DFT results

intermetallic CaMg [#65]
functional: GGA-PBE
lattice constant a: 3.925 Å
lattice constant b: 16.98 Å
lattice constant c: 5.659 Å
density: 1.700 g/cm³
mean distance to the nearest neighbour: 3.291 Å
shortest distance between two atoms: 3.161 Å

TiMoS2Se2 [P3m1]
functional: rev-vdW-DF2
remark: doubtful
density of states within about 0.4 eV of the Fermi level: 0.265 states/eV per atom

quartz (silicon(IV) oxide) [#154]
functional: r²SCAN
calculated band gap: 6.39 eV
observed: band gap = 9.0 eV (quartz, approximate)

CdZnO₂ (cadmium zinc oxide) [#160], P_{O} (next to 3 Cd and 1 Zn), 1/14 substitution
functional: GGA-PBE
lattice constant a: 3.442 Å
lattice constant c: 17.64 Å
mean distance from the doped site to its 4 nearest neighbours: 2.417 Å
change in volume per atom: 3.272 %